Computed values

Q: What does r²SCAN with semicore states give for a Zn atom (bonded to 4 O at 1.95 to 2.07 Å) in amorphous In-Ga-Zn-O (In:Ga:Zn = 1:3:2) (defect-free, quenched sample 2) (remark: such values missed their lab check; a learned potential made the glass)?
A: The nuclear quadrupole coupling constant C_Q of ⁶⁷Zn is 17.8 MHz.

Task: estimate the LAK on r²SCAN geometries result for a Zn atom (neighbours O at 1.95, 2.01 and 2.08 Å; H at 1.64 Å; nearest metal Zn at 3.01 Å; 1.64 Å from the defect) at interstitial H (charge -1; as H on metal; nearest metals Zn at 1.6 Å, Zn at 1.8 Å, In at 2.7 Å, Zn at 3.2 Å and Zn at 3.6 Å) in melt-quenched amorphous InGaZnO₄ (quench rate 270 K/ps) (remark: such values missed their lab check; a learned potential made the glass; the structure isn't a minimum in HSE06; usually not the lowest form at this charge).
Answer: nuclear quadrupole coupling constant C_Q of ⁶⁷Zn -22.3 MHz and quadrupolar asymmetry 0.79

Q: What does LAK on r²SCAN geometries give for a Zn atom (bonded to 5 O; to 4 O without the defect; 3.39 Å from the defect) at interstitial H (charge +1; as a hydroxyl; nearest metals Zn at 2.5 Å, In at 2.6 Å, In at 2.7 Å, In at 3.1 Å and Ga at 3.2 Å) in amorphous In-Ga-Zn oxide (In:Ga:Zn = 5:1:6) (remark: such values missed their lab check; a learned potential made the glass)?
A: The nuclear quadrupole coupling constant C_Q of ⁶⁷Zn is 13.7 MHz.

Q: What does HSE06 on r²SCAN geometries give for a Zn atom (bonded to 4 O; 3.88 Å from the defect) at interstitial H (charge -1; as H on metal; nearest metals Ga at 1.6 Å, Zn at 1.9 Å, Zn at 2.6 Å, Ga at 2.7 Å and Ga at 3.1 Å) in amorphous In-Ga-Zn oxide (In:Ga:Zn = 1:3:6) (remark: such values missed their lab check; a learned potential made the glass; usually not the lowest form at this charge)?
A: The nuclear quadrupole coupling constant C_Q of ⁶⁷Zn is 20.9 MHz.

Task: estimate the LAK on r²SCAN geometries result for a Zn atom (bonded to 5 O; 3.13 Å from the defect) at interstitial H (charge -1; as H on metal; nearest metals Zn at 1.7 Å, Zn at 1.8 Å, Zn at 2.5 Å, Zn at 2.6 Å and Zn at 3.0 Å) in In-Zn-O in the amorphous phase (In:Zn at. ratio 1:3) (remark: such values missed their lab check; a learned potential made the glass; usually not the lowest form at this charge; includes a lasting rearrangement of the glass).
Answer: nuclear quadrupole coupling constant C_Q of ⁶⁷Zn -21.5 MHz

Q: What does HSE06 on r²SCAN geometries give for a Zn atom (bonded to 4 O; 3.57 Å from the defect) at interstitial H (charge -1; as a hydroxyl; nearest metals Zn at 2.2 Å, Zn at 2.4 Å, Zn at 2.4 Å, Ga at 2.6 Å and In at 2.9 Å) in amorphous In-Ga-Zn-O (In:Ga:Zn = 1:1:4) (remark: such values missed their lab check; a learned potential made the glass; it may ionize in a larger cell; metals trap two of the electrons, and in HSE06 such forms are almost never as stable as charge +1)?
A: The nuclear quadrupole coupling constant C_Q of ⁶⁷Zn is 18.2 MHz.

Task: estimate the DFT-r2SCAN result for a Zn atom (bonded to 4 O; 3.97 Å from the defect) at interstitial H (charge -1; as a hydroxyl; nearest metals Ga at 2.3 Å, Zn at 2.3 Å, Zn at 2.4 Å, Zn at 2.6 Å and Zn at 2.7 Å) in Ga-Zn-O in the amorphous phase (Ga:Zn at. ratio 1:2) (remark: such values missed their lab check; a learned potential made the glass; metals trap two of the electrons, and in HSE06 such forms are almost never as stable as charge +1; includes a lasting rearrangement of the glass).
Answer: nuclear quadrupole coupling constant C_Q of ⁶⁷Zn 35.8 MHz and quadrupolar asymmetry 0.32

Q: What does DFT-r2SCAN give for a Zn atom (neighbours O at 2.02, 2.04, 2.04 and 2.13 Å; H at 1.67 Å; nearest metal Zn at 2.82 Å; 1.66 Å from the defect) at interstitial H (charge -1; as H on metal; nearest metals Zn at 1.7 Å, In at 1.9 Å, Zn at 2.3 Å, Zn at 2.9 Å and Ga at 3.1 Å) in amorphous In-Ga-Zn-O (In:Ga:Zn = 1:1:2) (remark: such values missed their lab check; a learned potential made the glass; usually not the lowest form at this charge; includes a lasting rearrangement of the glass)?
A: The nuclear quadrupole coupling constant C_Q of ⁶⁷Zn is 26.9 MHz and the quadrupolar asymmetry is 0.14.

Q: What does DFT-r2SCAN give for a Zn atom (bonded to 3 O; to 4 O without the defect; 1.70 Å from the defect) at an O vacancy (charge 0; the missing O was bonded to 2 In and 2 Zn; nearest metals Zn at 1.7 Å, In at 2.0 Å, Zn at 2.3 Å, In at 2.5 Å and In at 3.2 Å) in amorphous In-Ga-Zn-O (In:Ga:Zn = 3:1:2) (remark: such values missed their lab check; a learned potential made the glass; it may ionize in a larger cell)?
A: The nuclear quadrupole coupling constant C_Q of ⁶⁷Zn is 21.5 MHz and the quadrupolar asymmetry is 0.43.

Q: What does HSE06 on r²SCAN geometries give for a Zn atom (bonded to 4 O at 1.93 to 2.03 Å) in amorphous In-Ga-Zn oxide (In:Ga:Zn = 2:1:1) (defect-free, quenched sample 1) (remark: such values missed their lab check; a learned potential made the glass)?
A: The nuclear quadrupole coupling constant C_Q of ⁶⁷Zn is -16.1 MHz.

Task: estimate the HSE06 on r²SCAN geometries result for a Zn atom (neighbours O at 1.93, 1.97, 2.04 and 2.04 Å; nearest metal Zn at 2.97 Å; 3.81 Å from the defect) at an O vacancy (charge +2; the missing O was bonded to 2 Ga and 1 Zn; nearest metals Zn at 2.1 Å, Ga at 2.3 Å, Ga at 2.8 Å, Zn at 3.1 Å and In at 3.1 Å) in amorphous In-Ga-Zn-O (In:Ga:Zn = 2:1:2) (remark: such values missed their lab check; a learned potential made the glass).
Answer: nuclear quadrupole coupling constant C_Q of ⁶⁷Zn -19.0 MHz and quadrupolar asymmetry 0.30

Task: estimate the HSE06 on r²SCAN geometries result for a Zn atom (bonded to 4 O at 1.91 to 1.97 Å) in Ga-Zn-O in the amorphous phase (Ga:Zn at. ratio 1:5) (defect-free, quenched sample 1) (remark: such values missed their lab check; a learned potential made the glass).
Answer: nuclear quadrupole coupling constant C_Q of ⁶⁷Zn -19.7 MHz

Task: estimate the HSE06 on r²SCAN geometries result for a Zn atom (bonded to 4 O; to 5 O without the defect; 3.23 Å from the defect) at interstitial H (charge -1; as a hydroxyl; nearest metals Zn at 2.4 Å, Zn at 2.5 Å, Zn at 2.5 Å, Zn at 2.5 Å and Zn at 2.6 Å) in In-Zn-O in the amorphous phase (In:Zn at. ratio 1:5) (remark: such values missed their lab check; a learned potential made the glass; it may ionize in a larger cell; metals trap two of the electrons, and in HSE06 such forms are almost never as stable as charge +1).
Answer: nuclear quadrupole coupling constant C_Q of ⁶⁷Zn 33.0 MHz